First-principles data

SrPdIn2 in Cmcm, r2SCAN structure, axes a < c < b by HSE06 + Boltzmann transport with a constant mean free path (remark: not checked against measurements) => [ρ(B) − ρ(0)]/ρ(0) (orbital, B ⊥ J, mean of three axes, Bλ = 100 T nm) 2.8 %, [ρ(B) − ρ(0)]/ρ(0) (orbital, B ⊥ J, mean of three axes, Bλ = 1000 T nm) 50 %, longitudinal orbital magnetoresistance Δρ/ρ at Bℓ = 100 T nm, averaged over three axes 0.83 %, longitudinal orbital magnetoresistance Δρ/ρ at Bℓ = 1000 T nm, averaged over three axes 17 %
zirconium(I) bromide (ZrBr) in R-3m, r²SCAN geometry by HSE06 + Boltzmann transport with a constant mean free path (remark: not checked against measurements; without dispersion, so weakly bound layers or chains may lie too far apart; its Fermi surface is small, so slight doping could change this greatly; it has a gap, or nearly one, in some functional, so may be no metal) => [ρ(B) − ρ(0)]/ρ(0) (orbital, B ⊥ J, mean of three axes, Bλ = 100 T nm) 1.6 %, [ρ(B) − ρ(0)]/ρ(0) (orbital, B ⊥ J, mean of three axes, Bλ = 1000 T nm) 93 %, longitudinal orbital magnetoresistance Δρ/ρ at Bℓ = 100 T nm, averaged over three axes 0.29 %, longitudinal orbital magnetoresistance Δρ/ρ at Bℓ = 1000 T nm, averaged over three axes 2.2 %
Ti5CuSb3 in P6_3/mcm, r²SCAN geometry by LAK + Boltzmann transport with a constant mean free path (remark: not checked against measurements) => [ρ(B) − ρ(0)]/ρ(0) (orbital, B ⊥ J, mean of three axes, Bλ = 100 T nm) 3.3 %, [ρ(B) − ρ(0)]/ρ(0) (orbital, B ⊥ J, mean of three axes, Bλ = 1000 T nm) 67 %, longitudinal orbital magnetoresistance Δρ/ρ at Bℓ = 100 T nm, averaged over three axes 1.3 %, longitudinal orbital magnetoresistance Δρ/ρ at Bℓ = 1000 T nm, averaged over three axes 20 %
ScAg2 in I4/mmm, r²SCAN geometry by PBEsol + Boltzmann transport with a constant mean free path (remark: not checked against measurements) => [ρ(B) − ρ(0)]/ρ(0) (orbital, B ⊥ J, mean of three axes, Bλ = 100 T nm) 0.47 %, [ρ(B) − ρ(0)]/ρ(0) (orbital, B ⊥ J, mean of three axes, Bλ = 1000 T nm) 18 %, longitudinal orbital magnetoresistance Δρ/ρ at Bℓ = 100 T nm, averaged over three axes 0.24 %, longitudinal orbital magnetoresistance Δρ/ρ at Bℓ = 1000 T nm, averaged over three axes 11 %
SrCd2Ga2 in I4/mmm, r²SCAN geometry by HSE06 + Boltzmann transport with a constant mean free path (remark: not checked against measurements) => [ρ(B) − ρ(0)]/ρ(0) (orbital, B ⊥ J, mean of three axes, Bλ = 100 T nm) 0.86 %, [ρ(B) − ρ(0)]/ρ(0) (orbital, B ⊥ J, mean of three axes, Bλ = 1000 T nm) 29 %, longitudinal orbital magnetoresistance Δρ/ρ at Bℓ = 100 T nm, averaged over three axes 0.29 %, longitudinal orbital magnetoresistance Δρ/ρ at Bℓ = 1000 T nm, averaged over three axes 8.9 %
RbAu4In2 in I4/mcm, r2SCAN structure by PBEsol + Boltzmann transport with a constant mean free path (remark: not checked against measurements) => [ρ(B) − ρ(0)]/ρ(0) (orbital, B ⊥ J, mean of three axes, Bλ = 100 T nm) 8.6 %, [ρ(B) − ρ(0)]/ρ(0) (orbital, B ⊥ J, mean of three axes, Bλ = 1000 T nm) 160 %, longitudinal orbital magnetoresistance Δρ/ρ at Bℓ = 100 T nm, averaged over three axes 5.2 %, longitudinal orbital magnetoresistance Δρ/ρ at Bℓ = 1000 T nm, averaged over three axes 59 %
CaPtIn2 in Cmcm, after r2SCAN structural relaxation, unit cell with a < c < b by r2SCAN + Boltzmann transport with a constant mean free path (remark: not checked against measurements) => [ρ(B) − ρ(0)]/ρ(0) (orbital, B ⊥ J, mean of three axes, Bλ = 100 T nm) 2.2 %, [ρ(B) − ρ(0)]/ρ(0) (orbital, B ⊥ J, mean of three axes, Bλ = 1000 T nm) 49 %, longitudinal orbital magnetoresistance Δρ/ρ at Bℓ = 100 T nm, averaged over three axes 0.96 %, longitudinal orbital magnetoresistance Δρ/ρ at Bℓ = 1000 T nm, averaged over three axes 21 %
L12-ordered CuAu3, r²SCAN geometry by r2SCAN + spin-orbit coupling + Boltzmann transport with a constant mean free path (remark: not checked against measurements) => [ρ(B) − ρ(0)]/ρ(0) (orbital, B ⊥ J, mean of three axes, Bλ = 100 T nm) 2.9 %, [ρ(B) − ρ(0)]/ρ(0) (orbital, B ⊥ J, mean of three axes, Bλ = 1000 T nm) 54 %, longitudinal orbital magnetoresistance Δρ/ρ at Bℓ = 100 T nm, averaged over three axes 0.60 %, longitudinal orbital magnetoresistance Δρ/ρ at Bℓ = 1000 T nm, averaged over three axes 12 %
tantalum heminitride (Ta2N) in P-31m, r²SCAN geometry by r2SCAN + spin-orbit coupling + Boltzmann transport with a constant mean free path (remark: not checked against measurements) => [ρ(B) − ρ(0)]/ρ(0) (orbital, B ⊥ J, mean of three axes, Bλ = 100 T nm) 0.38 %, [ρ(B) − ρ(0)]/ρ(0) (orbital, B ⊥ J, mean of three axes, Bλ = 1000 T nm) 23 %, longitudinal orbital magnetoresistance Δρ/ρ at Bℓ = 100 T nm, averaged over three axes 0.17 %, longitudinal orbital magnetoresistance Δρ/ρ at Bℓ = 1000 T nm, averaged over three axes 9.6 %
cubic zirconium monocarbide, r²SCAN geometry by r2SCAN + Boltzmann transport with a constant mean free path (remark: not checked against measurements) => [ρ(B) − ρ(0)]/ρ(0) (orbital, B ⊥ J, mean of three axes, Bλ = 100 T nm) 1.8 %, [ρ(B) − ρ(0)]/ρ(0) (orbital, B ⊥ J, mean of three axes, Bλ = 1000 T nm) 70 %, longitudinal orbital magnetoresistance Δρ/ρ at Bℓ = 100 T nm, averaged over three axes 0.18 %, longitudinal orbital magnetoresistance Δρ/ρ at Bℓ = 1000 T nm, averaged over three axes 3.1 %
Ti2AlN in P63/mmc, r2SCAN structure by LAK + Boltzmann transport with a constant mean free path (remark: not checked against measurements) => [ρ(B) − ρ(0)]/ρ(0) (orbital, B ⊥ J, mean of three axes, Bλ = 100 T nm) 0.95 %, [ρ(B) − ρ(0)]/ρ(0) (orbital, B ⊥ J, mean of three axes, Bλ = 1000 T nm) 32 %, longitudinal orbital magnetoresistance Δρ/ρ at Bℓ = 100 T nm, averaged over three axes 0.38 %, longitudinal orbital magnetoresistance Δρ/ρ at Bℓ = 1000 T nm, averaged over three axes 11 %
HfAuGa in P-6m2, r2SCAN structure by r2SCAN + spin-orbit coupling + Boltzmann transport with a constant mean free path (remark: not checked against measurements) => [ρ(B) − ρ(0)]/ρ(0) (orbital, B ⊥ J, mean of three axes, Bλ = 100 T nm) 0.80 %, [ρ(B) − ρ(0)]/ρ(0) (orbital, B ⊥ J, mean of three axes, Bλ = 1000 T nm) 41 %, longitudinal orbital magnetoresistance Δρ/ρ at Bℓ = 100 T nm, averaged over three axes 0.32 %, longitudinal orbital magnetoresistance Δρ/ρ at Bℓ = 1000 T nm, averaged over three axes 12 %
α′-Ag3In, r²SCAN geometry by r2SCAN + spin-orbit coupling + Boltzmann transport with a constant mean free path (remark: not checked against measurements) => [ρ(B) − ρ(0)]/ρ(0) (orbital, B ⊥ J, mean of three axes, Bλ = 100 T nm) 1.4 %, [ρ(B) − ρ(0)]/ρ(0) (orbital, B ⊥ J, mean of three axes, Bλ = 1000 T nm) 38 %, longitudinal orbital magnetoresistance Δρ/ρ at Bℓ = 100 T nm, averaged over three axes 1.0 %, longitudinal orbital magnetoresistance Δρ/ρ at Bℓ = 1000 T nm, averaged over three axes 25 %
SrBi3 in Pm-3m, r²SCAN geometry by r2SCAN + Boltzmann transport with a constant mean free path (remark: not checked against measurements; without dispersion, so weakly bound layers or chains may lie too far apart) => [ρ(B) − ρ(0)]/ρ(0) (orbital, B ⊥ J, mean of three axes, Bλ = 100 T nm) 1.6 %, [ρ(B) − ρ(0)]/ρ(0) (orbital, B ⊥ J, mean of three axes, Bλ = 1000 T nm) 41 %, longitudinal orbital magnetoresistance Δρ/ρ at Bℓ = 100 T nm, averaged over three axes 0.73 %, longitudinal orbital magnetoresistance Δρ/ρ at Bℓ = 1000 T nm, averaged over three axes 12 %
La2B3Br in P-6m2, r²SCAN geometry by PBEsol + Boltzmann transport with a constant mean free path (remark: not checked against measurements) => [ρ(B) − ρ(0)]/ρ(0) (orbital, B ⊥ J, mean of three axes, Bλ = 100 T nm) 4.5 %, [ρ(B) − ρ(0)]/ρ(0) (orbital, B ⊥ J, mean of three axes, Bλ = 1000 T nm) 99 %, longitudinal orbital magnetoresistance Δρ/ρ at Bℓ = 100 T nm, averaged over three axes 2.0 %, longitudinal orbital magnetoresistance Δρ/ρ at Bℓ = 1000 T nm, averaged over three axes 32 %
YNiB4 in I4/mmm, r²SCAN geometry by r2SCAN + spin-orbit coupling + Boltzmann transport with a constant mean free path (remark: not checked against measurements) => [ρ(B) − ρ(0)]/ρ(0) (orbital, B ⊥ J, mean of three axes, Bλ = 100 T nm) 2.1 %, [ρ(B) − ρ(0)]/ρ(0) (orbital, B ⊥ J, mean of three axes, Bλ = 1000 T nm) 48 %, longitudinal orbital magnetoresistance Δρ/ρ at Bℓ = 100 T nm, averaged over three axes 0.89 %, longitudinal orbital magnetoresistance Δρ/ρ at Bℓ = 1000 T nm, averaged over three axes 24 %